{"formula": "Mo3NiGe3Si", "sg": "R3", "case": "(3-1-21) slab, spin polarization neglected", "xc": "r²SCAN", "E_surf [J/m^2]": 1.73}
{"formula": "TiMoB3", "sg": "Cmcm", "case": "(010) slab", "xc": "r²SCAN", "E_surf [J/m^2]": 3.28}